Calculated properties

Stillinger-Weber (force field) predicts that HgZnSSe [Cm] has a mean atomic volume of 23.8 Å^3/atom.

optB88-vdW predicts that tetragonal Ba1 Ir1 K2 O4 [I-4m2, tetragonal] (biaxially strained by +2% in the (001) plane) has a magnetic moment per atom of 0.00 μB per atom.